First-principles data

Within hybrid DFT (HSE06), the (100) surface plane of TaNbSn in I4mm (thickness t = 7.0 Å) is found to have a density of states N(E) averaged over approximately E$_F$ ± 0.2 eV of 0.607 states/eV per atom.